Calculated properties

Formula; Symmetry; Functional; Mean atomic volume [Å3/atom]
CdMg₂S₃; P3m1; PBEsol; 23